Q: What does HSE06 give for a Ru$_{\mathrm{i}}$ center in diamond cubic silicon (charge 0, spin 1, about Td symmetry, nucleus: Si with 4 Si at 2.33 to 2.39 Å and 1 Ru at 2.44 Å, 2.44 Å from the atom with the most spin, mean of 4 alike) (remark: the isotropic part lacks core polarization)?
A: The isotropic part of the ²⁹Si hyperfine tensor is -8.16 MHz and the b(²⁹Si) (A∥ = a + 2b) is 4.08 MHz.